First-principles data

We ran r²SCAN on InPO₄ (indium orthophosphate) [I4₁/amd, tetragonal] and found that its decomposition energy (negative if stable) is 38 meV/atom.
When Sc₄C₂SbHF [R3m, rhombohedral] is calculated with r²SCAN, the net magnetization is 0.0 μ_B/atom.
When HfNb3C3 [I4132] is calculated with r²SCAN, the compression modulus is 234 GPa.
When ScCo₂ [P6₃/mmc, hexagonal] (spin-restricted) is calculated with r²SCAN, the G-modulus is 76.9 GPa and the elastic modulus is 201 GPa.
We ran r²SCAN on ScGa₃O₆ [R3, rhombohedral] and found that its calculated VBM–CBM gap is 4.1 eV.
We ran r²SCAN on skutterudite BaRu₄Sb₁₂ and found that its net magnetization is 0.0 μ_B/atom.
We ran PBEsol on ScZr₃Si₄Te₄ [P4mm, tetragonal] and found that its ΔHf is -0.9 eV/atom.
When SrCdO₂ [R3̄m, rhombohedral] is calculated with r²SCAN, the calculated VBM–CBM gap is 2.3 eV.
We ran r²SCAN on the (201) surface of Ho3Pt2 [P4/mbm] and found that its surface energy γ is 1.2 J/m2.
When CeSi₂ (cerium disilicide) [I4₁/amd, tetragonal] (spin-restricted) is calculated with r²SCAN, the compression modulus is 98 GPa.
We ran r2SCAN+rVV10 on BiMnSbSe₂S₂ [P2₁, monoclinic] and found that its net magnetization is 0.0 μ_B/atom.
We ran r²SCAN on RhSn₁₁Ge₄O₃₁F [Fmm2, orthorhombic] and found that its G-modulus is 99 GPa and its elastic modulus is 256 GPa.
When CsNb₅W₄Si₁₈N₃₆ [P6̄, hexagonal] is calculated with PBEsol, the G-modulus is 41 GPa and the elastic modulus is 103 GPa.
We ran r²SCAN on NaPt₃Cu₂₂ [P4/nmm, tetragonal] and found that its ΔHf is 0.0 eV/atom.
We ran r2SCAN+rVV10 on Re₃InAs₅Te [Fmm2, orthorhombic] and found that its ΔHf is 0.0 eV/atom.
In experiments on PbBi2Nb2O9 (Cmc21), the band gap is 2.88 eV. When Aurivillius-phase lead bismuth niobate [Cmc2₁, orthorhombic] is calculated with HSE06, the calculated VBM–CBM gap is 3.4 eV.
When a neutral vacant Se site (VSe) in Ba₅PtSe₄ [I4/m, tetragonal] (Se-rich) is calculated with r2SCAN+rVV10, the E_form is 5.0 eV.
We ran r²SCAN on Ce₄Tc₇Ge₆ [Im3̄m, cubic] and found that its maximum local magnetic moment is 0.32 μ_B, its spontaneous magnetization is 0.10 T, its abs((N_↑ − N_↓)/(N_↑ + N_↓)) at EF is 24 % and its min(E_non-FM) − EFM is 7.6 meV per magnetic atom.
When Fe5CoGa2 [P4/mmm] is calculated with r²SCAN, the density is 8.21 g/cm3, the decomposition energy (negative if stable) is 23 meV/atom, the cohesion energy is 4.35 eV/atom and the electronic DOS g(EF) is 0.33 per eV per atom.
When La₂TeO₆ (lanthanum orthotellurate) [P2/c, monoclinic] is calculated with r²SCAN, the ΔHf is -2.7 eV/atom.
When Na₂MgB₄ [R3̄m, rhombohedral] is calculated with r²SCAN, the density is 2.07 g/cm3, the cohesion energy is 4.05 eV/atom and the electronic DOS g(EF) is 0.24 per eV per atom.
We ran r²SCAN on the (001) surface of MnPd3Zn2 [P2/m] and found that its adsorption energy of intact H₂S (r²SCAN) is -0.34 eV.
When a Mg₂Nb₅Ir₅Zn₃Sb₂(051) slab [Imm2, orthorhombic] is calculated with r²SCAN (remark: may be polar), the surface energy γ is 1.8 J/m2.
When Mn₂GeSi₄O₁₂ [P1̄, triclinic] is calculated with r2SCAN+U+rVV10, the calculated VBM–CBM gap is 2.9 eV.